Simulation summary

We ran hybrid DFT (HSE06) on an N atom (bonded to 1 H at 1.03 Å and 3 Si at 1.79 to 2.00 Å; bonded to the added H; 0.2 Å into the amorphous Si3N4 from the interface) at interstitial H (charge +1; 0.4 Å into the Si from the interface) in a stack of Si(001)–Si$_{3}$N$_{4}$ interface (remark: one small model of the interface) and found that its IAO atomic charge of nitrogen in the electronic ground state is -0.90 e. We ran HISS + one-dimensional multiphonon theory with HSE06 coupling on Pd$_{\mathrm{Mg}}$ in MgO (magnesium oxide) (net spin 1 μB at charge -1 and 0 μB at charge -2) (remark: depends on where the coupling is taken; such values missed their lab check badly, and real capture can be far faster) and found that its direct non-radiative multiphonon capture cross-section for electrons at 300 K, defect initially in charge state -1 is 6e-18 cm². When an O atom (in C2F3O2; bonded to C, and to Sn of the surface) of the adsorbed product of the step OH* + CF3COOH → O2CCF3* + H2O on hydroxylated rutile SnO$_{2}$(110) (OH_t 4.7 nm⁻², OH_br 4.7 nm⁻²) (coverage 0.78 per nm²) is calculated with HSE06 ΔSCF on r2SCAN+rVV10 geometries (remark: its lab check passed, but had no case like this; the product may have lower forms), the O 1s binding energy (referenced to the vacuum level of the adsorbate-free surface, calibrated to one measured line) is 537.58 eV and the O 1s CLS relative to the substrate component is 1.55 eV. When the gas-phase ligand exchange Hf(N(CH3)2)3Cp + SiH2Cl2 → Hf(N(CH3)2)2CpCl + SiH2ClN(CH3)2 is calculated with transition-state theory with Eckart tunneling on ωB97M-V//ωB97X-D3(BJ) (remark: not checked against measurements; overstated, as the saddle lies below the reactants), the log10 rate constant (cm3 molecule-1 s-1, 100 °C, high-P limit) is -18.2, the log10 rate constant (cm3 molecule-1 s-1, 200 °C, high-P limit) is -18.0, the log10 rate constant (cm3 molecule-1 s-1, 300 °C, high-P limit) is -17.9 and the log10 rate constant (cm3 molecule-1 s-1, 400 °C, high-P limit) is -17.8. We ran DFT (r2SCAN) on Ti on Hf's site next to interstitial H in monoclinic HfO2 (P21/c) (net spin 0 μB at charge -1 and 1 μB at charge -2, in a metastable form at charge -1) (remark: one charge is never the lowest (negative U); the pair isn't bound at some charges; from an extrapolated curve; such barriers missed their lab check, and real ones can be far lower) and found that its classical barrier for electron capture at charge state -1 (configuration-coordinate diagram) is 0.01 eV. We ran DFT (r2SCAN) on the La$_{\mathrm{Hf}}$–W$_{\mathrm{Hf}}$ complex in ordered Hf$_{0.5}$Zr$_{0.5}$O$_{2}$ (Pc) (polar orthorhombic phase, Hf and Zr in alternate (001) planes, charge +1) and found that its Bader effective charge of an individual O atom at a distance of 1.0 Å from the defect center is -1.11 e, its Bader effective charge of an individual O atom at a distance of 2.2 Å from the defect center is -1.30 e, its q$_{Bader}$(O) at 2.5 Å from the defect centre (mean of 2 atoms, lower-valued of 2 distinct sets there) is -1.27 e, its net Bader charge of one oxygen atom located 2.5 Å from the center of the defect, for the higher-valued of 2 kinds of site there is -1.23 e, its Bader effective charge of an individual O atom at a distance of 2.6 Å from the defect center is -1.30 e and its avg. Bader charge (2 O sites, 3.1 Å from defect center) is -1.33 e. We ran ωB97M-V//ωB97X-D3(BJ) on vapor-phase GeH$_{2}$ insertion into a bond of SiH$_{2}$Cl$_{2}$ producing GeH$_{2}$ClSiH$_{2}$Cl (remark: this method missed its lab check on activation energies) and found that its ΔH‡(298 K) relative to separated reactants on the singlet surface is 9.3 kJ mol⁻¹. When Zr diffusion along the symmetrical [1-10] tilt boundary (Σ = 3, (112) boundary plane) in body-centred cubic Mo is calculated with RPBE (remark: the same calculation in r2SCAN missed its lab check), the segregation energy referenced to the solute's lowest-energy site in bulk Mo (negative values favor segregation) is -0.04 eV. When the product complex for the gas-phase ligand-exchange reaction HfH$_{2}$Cl$_{2}$ + SiH$_{4}$ → HfH$_{3}$Cl + SiH$_{3}$Cl (singlet) is calculated with r2SCAN-D4//ωB97X-D3(BJ) (remark: not checked against measurements), the enthalpy change from the free reactants at 298 K is 93.3 kJ mol⁻¹. When the F$_{\mathrm{N}}$–Li$_{\mathrm{Ga}}$ complex in GaN (gallium nitride) (charge 0, atom: F with 3 Ga at 2.11 to 2.16 Å and 1 Li at 2.23 Å, part of the defect) is calculated with HSE06 ΔSCF on r2SCAN geometries (remark: such values missed their lab check, which had only other elements), the ΔE$_{B}$(F 1s) relative to F_N (q = +2) is -0.80 eV. When the Ca$_{\mathrm{Al}}$–La$_{\mathrm{Al}}$ complex in sapphire (alumina) (charge 0, spin 1/2, about C1 symmetry, nucleus: Al with 6 O at 1.86 to 1.99 Å, 1.86 Å from the atom with the most spin) is calculated with r2SCAN on HSE06 geometries, the atomic spin population (Voronoi partitioning) is -0.005 electrons. When an O atom (bonded to 2 Ga and 1 Zn; 3.44 Å from the defect) at an O vacancy holding one H (charge -1; as H on metal; the missing O was bonded to 2 In and 1 Ga; nearest metals Zn at 1.6 Å, Ga at 1.7 Å, In at 2.3 Å, In at 2.5 Å and In at 3.7 Å) in amorphous 1:2:1 indium-gallium-zinc oxide is calculated with HSE06 on r2SCAN geometries (remark: such values missed their lab check; a learned potential made the glass; metals trap two of the electrons, and in HSE06 such forms are almost never as stable as charge +1), the nuclear quadrupole coupling constant C_Q of ¹⁷O is 4.62 MHz.